Calculations on a C atom (in a molecule with no bond to the surface; bonded to 3 H and C; one of 6 alike) of intact adsorbed SiH2(NHtBu)2 on a-SiO2 with OH coverage of 4.1 nm⁻² (θ = 0.69 nm⁻²) with HSE06 ΔSCF on r2SCAN+rVV10 geometries (remark: not checked against measurements; one small patch, and a learned potential made the glass; the surface is metastable, as it has a lower form) yield a core-level C 1s binding-energy shift (relative to C bonded to 3 H and C in gaseous SiH2(NHtBu)2) of -0.34 eV.